Simulation summary

amorphous multicomponent oxide with In, Ga and Zn cations in a mole ratio of 3:1:1, O atom (bonded to 1 In and 2 Ga; 3.29 Å from the defect) at an O vacancy holding two H (charge 0; as two H on metals; the missing O was bonded to 2 In and 1 Ga; nearest metals In at 1.8 Å, Ga at 2.0 Å, In at 2.9 Å, Zn at 3.1 Å and In at 3.3 Å) by r²SCAN (remark: not checked against measurements; a learned potential made the glass; includes a lasting rearrangement of the glass; with the core hole its sign may differ) => initial-state O 1s binding-energy shift (relative to its element's mean in the defect-free film) -0.04 eV, initial-state O 1s binding-energy shift (relative to the same atom without the defect) -0.06 eV
amorphous multicomponent oxide with In, Ga and Zn cations in a mole ratio of 4:1:1, O atom (neighbours Zn at 1.97 Å (which has 4 O), In at 2.10 Å (5 O), In at 2.10 Å (5 O), In at 2.38 Å (4 O); 2.32 Å from the defect) at an O vacancy holding two H (charge 0; as two H on metals; the missing O was bonded to 3 In; nearest metals In at 2.1 Å, In at 2.2 Å, In at 2.2 Å, In at 3.0 Å and In at 3.4 Å) by r²SCAN (remark: not checked against measurements; a learned potential made the glass; with the core hole its sign may differ) => initial-state O 1s binding-energy shift (relative to its element's mean in the defect-free film) 0.35 eV, initial-state O 1s binding-energy shift (relative to the same atom without the defect) -0.26 eV
amorphous gallium zinc oxide with an atomic Ga:Zn ratio of 5:1, O atom (bonded to 3 Ga; 2.99 Å from the defect) (the lower in shift of 2 such) at interstitial H (charge -1; as H on metal; nearest metals Ga at 1.6 Å, Zn at 1.9 Å, Ga at 3.0 Å, Ga at 3.2 Å and Ga at 3.2 Å) by r²SCAN (remark: not checked against measurements; a learned potential made the glass; usually not the lowest form at this charge; without the cell's charged background, about 0.2 eV higher per unit of positive charge; with the core hole its sign may differ) => initial-state O 1s binding-energy shift (relative to its element's mean in the defect-free film) -0.38 eV, initial-state O 1s binding-energy shift (relative to the same atom without the defect) -0.06 eV
amorphous gallium zinc oxide with an atomic Ga:Zn ratio of 2:1, O atom (bonded to 2 Ga and 1 Zn; 2.64 Å from the defect) at interstitial H (charge -1; as H on metal; nearest metals Ga at 1.7 Å, Zn at 1.8 Å, Ga at 2.2 Å, Zn at 3.0 Å and Ga at 3.1 Å) by r²SCAN (remark: not checked against measurements; a learned potential made the glass; usually not the lowest form at this charge; without the cell's charged background, about 0.2 eV higher per unit of positive charge; with the core hole its sign may differ) => initial-state O 1s binding-energy shift (relative to its element's mean in the defect-free film) -0.14 eV, initial-state O 1s binding-energy shift (relative to the same atom without the defect) -0.17 eV
amorphous indium gallium oxide with an atomic In:Ga ratio of 1:5, O atom (bonded to 3 Ga; 3.65 Å from the defect) at interstitial H (charge -1; as H on metal; nearest metals Ga at 1.5 Å, Ga at 2.7 Å, Ga at 2.9 Å, In at 3.2 Å and Ga at 3.3 Å) by r²SCAN (remark: not checked against measurements; a learned potential made the glass; usually not the lowest form at this charge; includes a lasting rearrangement of the glass; without the cell's charged background, about 0.2 eV higher per unit of positive charge; with the core hole its sign may differ) => initial-state O 1s binding-energy shift (relative to its element's mean in the defect-free film) 0.04 eV, initial-state O 1s binding-energy shift (relative to the same atom without the defect) -0.58 eV
amorphous In-Ga-Zn oxide (In:Ga:Zn = 2:3:1), O atom (bonded to 3 Ga and 1 Zn; to 2 Ga and 1 Zn without the defect; 2.94 Å from the defect) at an O vacancy with one H 2.5 Å away (charge -1; as H on metal; the missing O was bonded to 2 Ga and 1 Zn; the metals nearest to the vacant site are Ga at 1.4 Å, Zn at 1.6 Å, Ga at 2.9 Å, Ga at 3.4 Å and Zn at 3.4 Å) by r²SCAN (remark: not checked against measurements; a learned potential made the glass; metals trap two of the electrons, and in HSE06 such forms are almost never as stable as charge +1; without the cell's charged background, about 0.2 eV higher per unit of positive charge; with the core hole its sign may differ) => initial-state O 1s binding-energy shift (relative to its element's mean in the defect-free film) 0.85 eV, initial-state O 1s binding-energy shift (relative to the same atom without the defect) 0.81 eV
amorphous InGaZnO4 (cooled at 3 K/ps), O atom (bonded to 1 In, 1 Ga and 2 Zn; 3.41 Å from the defect) at an O vacancy with one H 2.2 Å away (charge -1; as H on metal; the missing O was bonded to 1 In, 1 Ga and 2 Zn; the metals nearest to the vacant site are Ga at 1.7 Å, Zn at 1.8 Å, Zn at 2.3 Å, In at 2.4 Å and Zn at 2.9 Å) by r²SCAN (remark: not checked against measurements; a learned potential made the glass; metals trap two of the electrons, and in HSE06 such forms are almost never as stable as charge +1; without the cell's charged background, about 0.2 eV higher per unit of positive charge; with the core hole its sign may differ) => initial-state O 1s binding-energy shift (relative to its element's mean in the defect-free film) 0.34 eV, initial-state O 1s binding-energy shift (relative to the same atom without the defect) -0.12 eV
amorphous In-Zn oxide (In:Zn = 1:2), O atom (bonded to 2 In and 2 Zn; 3.29 Å from the defect) at interstitial H (charge -1; as H on metal; nearest metals Zn at 1.6 Å, In at 1.8 Å, Zn at 2.3 Å, Zn at 3.3 Å and In at 3.4 Å) by r²SCAN (remark: not checked against measurements; a learned potential made the glass; usually not the lowest form at this charge; without the cell's charged background, about 0.2 eV higher per unit of positive charge; with the core hole its sign may differ) => initial-state O 1s binding-energy shift (relative to its element's mean in the defect-free film) 0.11 eV, initial-state O 1s binding-energy shift (relative to the same atom without the defect) -0.27 eV
amorphous indium zinc oxide with an atomic In:Zn ratio of 5:1, O atom (bonded to 3 In; 2.80 Å from the defect) at interstitial H (charge -1; as H on metal; nearest metals Zn at 1.8 Å, In at 2.0 Å, In at 3.3 Å, In at 3.3 Å and In at 3.4 Å) by r²SCAN (remark: not checked against measurements; a learned potential made the glass; usually not the lowest form at this charge; without the cell's charged background, about 0.2 eV higher per unit of positive charge; with the core hole its sign may differ) => initial-state O 1s binding-energy shift (relative to its element's mean in the defect-free film) -0.57 eV, initial-state O 1s binding-energy shift (relative to the same atom without the defect) -0.16 eV
In2O3 in the amorphous phase, O atom (bonded to 4 In; 2.55 Å from the defect) at interstitial H (charge +1; as a hydroxyl; nearest metals In at 2.4 Å, In at 2.6 Å, In at 2.7 Å, In at 2.9 Å and In at 3.0 Å) by r²SCAN (remark: not checked against measurements; a learned potential made the glass; without the cell's charged background, about 0.2 eV higher per unit of positive charge; with the core hole its sign may differ) => initial-state O 1s binding-energy shift (relative to its element's mean in the defect-free film) 0.56 eV, initial-state O 1s binding-energy shift (relative to the same atom without the defect) 0.08 eV
amorphous gallium zinc oxide with an atomic Ga:Zn ratio of 1:5, O atom (bonded to 1 Ga and 3 Zn; 3.61 Å from the defect) at an O vacancy (charge 0; the missing O was bonded to 1 Ga and 3 Zn; nearest metals Ga at 1.4 Å, Zn at 1.7 Å, Zn at 2.0 Å, Zn at 2.3 Å and Zn at 3.4 Å) by r²SCAN (remark: not checked against measurements; a learned potential made the glass; with the core hole its sign may differ) => initial-state O 1s binding-energy shift (relative to its element's mean in the defect-free film) 0.48 eV, initial-state O 1s binding-energy shift (relative to the same atom without the defect) -0.01 eV
amorphous indium gallium oxide with an atomic In:Ga ratio of 1:2, O atom (bonded to 2 In and 1 Ga; 2.06 Å from the defect) at interstitial H (charge -1; as a hydroxyl; nearest metals Ga at 2.5 Å, Ga at 2.6 Å, In at 2.9 Å, In at 3.1 Å and Ga at 3.3 Å) by r²SCAN (remark: not checked against measurements; a learned potential made the glass; it may ionize in a larger cell; metals trap two of the electrons, and in HSE06 such forms are almost never as stable as charge +1; without the cell's charged background, about 0.2 eV higher per unit of positive charge; with the core hole its sign may differ) => initial-state O 1s binding-energy shift (relative to its element's mean in the defect-free film) 0.14 eV, initial-state O 1s binding-energy shift (relative to the same atom without the defect) 0.29 eV
amorphous multicomponent oxide with In, Ga and Zn cations in a mole ratio of 10:1:1, O atom (bonded to 3 In; 3.74 Å from the defect) at interstitial H (charge +1; as a hydroxyl; nearest metals Zn at 2.5 Å, In at 2.8 Å, In at 2.9 Å, In at 3.0 Å and In at 3.0 Å) by r²SCAN (remark: not checked against measurements; a learned potential made the glass; the structure isn't a minimum in HSE06; includes a lasting rearrangement of the glass; without the cell's charged background, about 0.2 eV higher per unit of positive charge; with the core hole its sign may differ) => initial-state O 1s binding-energy shift (relative to its element's mean in the defect-free film) -0.47 eV, initial-state O 1s binding-energy shift (relative to the same atom without the defect) 0.20 eV
amorphous multicomponent oxide with In, Ga and Zn cations in a mole ratio of 1:4:1, O atom (bonded to 3 Ga; 3.97 Å from the defect) at interstitial H (charge -1; as H on metal; nearest metals Ga at 1.6 Å, Ga at 1.8 Å, Zn at 2.8 Å, Ga at 3.1 Å and In at 3.2 Å) by r²SCAN (remark: not checked against measurements; a learned potential made the glass; usually not the lowest form at this charge; without the cell's charged background, about 0.2 eV higher per unit of positive charge; with the core hole its sign may differ) => initial-state O 1s binding-energy shift (relative to its element's mean in the defect-free film) 0.79 eV, initial-state O 1s binding-energy shift (relative to the same atom without the defect) -0.09 eV
amorphous multicomponent oxide with In, Ga and Zn cations in a mole ratio of 2:1:2, O atom (bonded to 2 In, 1 Ga and 1 Zn; 3.61 Å from the defect) at interstitial H (charge +1; as a hydroxyl; nearest metals In at 2.6 Å, Zn at 2.7 Å, In at 2.7 Å, Ga at 2.7 Å and In at 3.0 Å) by r²SCAN (remark: not checked against measurements; a learned potential made the glass; without the cell's charged background, about 0.2 eV higher per unit of positive charge; with the core hole its sign may differ) => initial-state O 1s binding-energy shift (relative to its element's mean in the defect-free film) 0.09 eV, initial-state O 1s binding-energy shift (relative to the same atom without the defect) 0.07 eV
amorphous multicomponent oxide with In, Ga and Zn cations in a mole ratio of 1:1:2, O atom (bonded to 1 Ga and 2 Zn; 3.22 Å from the defect) at an O vacancy (charge +2; the missing O was bonded to 1 Ga and 3 Zn; nearest metals Zn at 2.2 Å, Zn at 2.3 Å, Zn at 2.3 Å, Ga at 2.7 Å and Zn at 3.2 Å) by r²SCAN (remark: not checked against measurements; a learned potential made the glass; without the cell's charged background, about 0.2 eV higher per unit of positive charge; with the core hole its sign may differ) => initial-state O 1s binding-energy shift (relative to its element's mean in the defect-free film) 0.34 eV, initial-state O 1s binding-energy shift (relative to the same atom without the defect) 0.41 eV
amorphous indium gallium oxide with an atomic In:Ga ratio of 2:1, O atom (bonded to 2 In and 1 Ga; 3.87 Å from the defect) (the higher in shift of 2 such) at interstitial H (charge +1; as a hydroxyl; nearest metals In at 2.5 Å, In at 2.6 Å, In at 2.7 Å, In at 2.7 Å and Ga at 3.2 Å) by r²SCAN (remark: not checked against measurements; a learned potential made the glass; without the cell's charged background, about 0.2 eV higher per unit of positive charge; with the core hole its sign may differ) => initial-state O 1s binding-energy shift (relative to its element's mean in the defect-free film) 0.14 eV, initial-state O 1s binding-energy shift (relative to the same atom without the defect) 0.18 eV
amorphous gallium zinc oxide with an atomic Ga:Zn ratio of 1:2, O atom (bonded to 1 Ga and 3 Zn; 3.99 Å from the defect) at an O vacancy holding one H (charge +1; as H on metal; the missing O was bonded to 1 Ga and 3 Zn; nearest metals Ga at 1.8 Å, Zn at 2.3 Å, Zn at 2.4 Å, Zn at 2.5 Å and Zn at 3.6 Å) by r²SCAN (remark: not checked against measurements; a learned potential made the glass; without the cell's charged background, about 0.2 eV higher per unit of positive charge; with the core hole its sign may differ) => initial-state O 1s binding-energy shift (relative to its element's mean in the defect-free film) 0.29 eV, initial-state O 1s binding-energy shift (relative to the same atom without the defect) -0.04 eV
amorphous indium zinc oxide with an atomic In:Zn ratio of 1:3, O atom (bonded to 1 In and 3 Zn; 3.20 Å from the defect) at an O vacancy holding two H (charge 0; as two H on metals; the missing O was bonded to 1 In and 3 Zn; nearest metals In at 2.0 Å, Zn at 2.1 Å, Zn at 2.1 Å, Zn at 2.3 Å and In at 3.3 Å) by r²SCAN (remark: not checked against measurements; a learned potential made the glass; with the core hole its sign may differ) => initial-state O 1s binding-energy shift (relative to its element's mean in the defect-free film) 0.07 eV, initial-state O 1s binding-energy shift (relative to the same atom without the defect) -0.02 eV
amorphous multicomponent oxide with In, Ga and Zn cations in a mole ratio of 2:1:1, O atom (bonded to 3 In and 1 Zn; 2.52 Å from the defect) at interstitial H (charge +1; as a hydroxyl; nearest metals Zn at 2.5 Å, In at 2.5 Å, Ga at 2.7 Å, In at 2.7 Å and In at 2.9 Å) by r²SCAN (remark: not checked against measurements; a learned potential made the glass; includes a lasting rearrangement of the glass; without the cell's charged background, about 0.2 eV higher per unit of positive charge; with the core hole its sign may differ) => initial-state O 1s binding-energy shift (relative to its element's mean in the defect-free film) -0.08 eV, initial-state O 1s binding-energy shift (relative to the same atom without the defect) 0.31 eV
amorphous multicomponent oxide with In, Ga and Zn cations in a mole ratio of 2:1:3, O atom (bonded to 1 In, 1 Ga and 2 Zn; 3.05 Å from the defect) at an O vacancy holding one H (charge -1; as H on metal; the missing O was bonded to 2 In, 1 Ga and 1 Zn; nearest metals In at 2.0 Å, In at 2.2 Å, Zn at 2.5 Å, Ga at 3.0 Å and Zn at 3.1 Å) by r²SCAN (remark: not checked against measurements; a learned potential made the glass; metals trap two of the electrons, and in HSE06 such forms are almost never as stable as charge +1; without the cell's charged background, about 0.2 eV higher per unit of positive charge; with the core hole its sign may differ) => initial-state O 1s binding-energy shift (relative to its element's mean in the defect-free film) 0.18 eV, initial-state O 1s binding-energy shift (relative to the same atom without the defect) 0.01 eV
amorphous indium gallium oxide with an atomic In:Ga ratio of 3:1, O atom (bonded to 4 In; 2.99 Å from the defect) at interstitial H (charge +1; as a hydroxyl; nearest metals In at 2.4 Å, In at 2.6 Å, Ga at 2.8 Å, In at 2.8 Å and In at 3.0 Å) by r²SCAN (remark: not checked against measurements; a learned potential made the glass; includes a lasting rearrangement of the glass; without the cell's charged background, about 0.2 eV higher per unit of positive charge; with the core hole its sign may differ) => initial-state O 1s binding-energy shift (relative to its element's mean in the defect-free film) -0.01 eV, initial-state O 1s binding-energy shift (relative to the same atom without the defect) 0.28 eV
amorphous indium zinc oxide with an atomic In:Zn ratio of 2:1, O atom (bonded to 3 In; 3.76 Å from the defect) at an O vacancy (charge +2; the missing O was bonded to 3 In; nearest metals In at 2.4 Å, In at 2.5 Å, Zn at 2.8 Å, In at 3.2 Å and In at 3.4 Å) by r²SCAN (remark: not checked against measurements; a learned potential made the glass; without the cell's charged background, about 0.2 eV higher per unit of positive charge; with the core hole its sign may differ) => initial-state O 1s binding-energy shift (relative to its element's mean in the defect-free film) 0.11 eV, initial-state O 1s binding-energy shift (relative to the same atom without the defect) 0.07 eV
amorphous In-Ga-Zn oxide (In:Ga:Zn = 1:3:6), O atom (bonded to 1 In, 1 Ga and 1 Zn; to 1 In, 1 Ga and 2 Zn without the defect; 2.50 Å from the defect) at an O vacancy (charge +2; the missing O was bonded to 1 Ga and 2 Zn; nearest metals Zn at 2.3 Å, Zn at 2.4 Å, Ga at 2.5 Å, Zn at 2.9 Å and Ga at 3.0 Å) by r²SCAN (remark: not checked against measurements; a learned potential made the glass; without the cell's charged background, about 0.2 eV higher per unit of positive charge; with the core hole its sign may differ) => initial-state O 1s binding-energy shift (relative to its element's mean in the defect-free film) 0.29 eV, initial-state O 1s binding-energy shift (relative to the same atom without the defect) -0.09 eV
Ga2O3 in the amorphous phase, O atom (bonded to 3 Ga; 3.85 Å from the defect) at an O vacancy holding two H (charge 0; as two H on metals; the missing O was bonded to 3 Ga; nearest metals Ga at 1.8 Å, Ga at 1.9 Å, Ga at 2.0 Å, Ga at 2.8 Å and Ga at 3.2 Å) by r²SCAN (remark: not checked against measurements; a learned potential made the glass; with the core hole its sign may differ) => initial-state O 1s binding-energy shift (relative to its element's mean in the defect-free film) 0.51 eV, initial-state O 1s binding-energy shift (relative to the same atom without the defect) 0.01 eV